With PBEsol, we obtain for the (0 1 0) facet of Ba2Bi3 (No. 71) (11.7 Å slab) a mean distance to the nearest neighbour of 3.291 Å, a distance between the film's outermost nuclei of 10.71 Å and a shortest distance between two atoms of 3.016 Å.

Calculations on the (0 0 1) facet of rock-salt hafnium(III) nitride (No. 225) (9.1 Å slab) with PBE yield a mean distance to the nearest neighbour of 2.199 Å, a distance between the film's outermost nuclei of 6.898 Å and a shortest distance between two atoms of 2.127 Å.